r2SCAN+rVV10 predicts that a polar orthorhombic Hf0.5Zr0.5O2(111) thin film (space group Pca2_1) with platinum (111) top and bottom electrodes shorted together (6 cation planes thick, ordered alloy, fcc Pt strained to fit the film, abrupt single-domain model, polarization counted from cubic fluorite, with W in place of all the outermost cations and 1 O added for each outermost cation at its top interface, polarized toward the top interface, planes counted from the interface that the polarization points away from) (remark: not checked against measurements; an electrode reconstructed; the film became distorted at an interface) has an out-of-plane polar cation-anion offset in cation plane 1 of 0.09 Å, an out-of-plane polar cation-anion offset in cation plane 2 of 0.14 Å, an out-of-plane polar cation-anion offset in cation plane 3 of 0.14 Å, an out-of-plane polar cation-anion offset in cation plane 4 of 0.14 Å, an out-of-plane polar cation-anion offset in cation plane 5 of 0.12 Å and an out-of-plane polar cation-anion offset in cation plane 6 of 0.30 Å.

r2SCAN+rVV10 predicts that the Co(0001)/w-Al0.67Sc0.33N(0001)/Co(0001) junction in short circuit (8 cation planes thick, ordered alloy with zigzag chains of the rarer cation, hcp Co strained to fit the film, abrupt single-domain model, planes counted from the interface that the polarization points away from) (remark: not checked against measurements; an electrode reconstructed) has an out-of-plane polar cation-anion offset in cation plane 1 of 0.51 Å, an out-of-plane polar cation-anion offset in cation plane 2 of 0.50 Å, an out-of-plane polar cation-anion offset in cation plane 3 of 0.51 Å, an out-of-plane polar cation-anion offset in cation plane 4 of 0.51 Å, an out-of-plane polar cation-anion offset in cation plane 5 of 0.51 Å and an out-of-plane polar cation-anion offset in cation plane 6 of 0.51 Å.